Calculated properties

PBEsol+DMFT at 600 K predicts that cubic KNiCrF6 (F-43m, No. 216) (double counting: following, kelvin: 600) has a magnetic ions' share of the states at the poorer edge of the gap by DMFT, taken as 0 if there is no gap or a wide band sets it of 83 %.
r2SCAN meta-GGA gives rhombohedral LaBO3 (R-3c, No. 167) an energy of formation of -3.28 eV per atom.